| Crystal | Space group | System | Functional | Remark | Result |
|---|---|---|---|---|---|
| ZrPtGe | P63mc | Ga substituting for Ge, 1 in 12 | DFT (PBEsol) | - | near-Fermi-level density of states (DOS, window half-width ≈ 0.4 eV) 0.215 states/eV per atom |
| Ca₄Cu₂S₃O₃ | C2 | - | SOGGA | doubtful: it includes the strain energy of another functional's geometry | formation energy from the elements -1.71 eV per atom |
| TiPd₈ | I4/mmm | - | MS-PBEl | - | computed VBM–CBM gap 0.00 eV |
| TaCrGaC | P-3m1 | - | DFT (PBEsol) | - | B_0 203 GPa |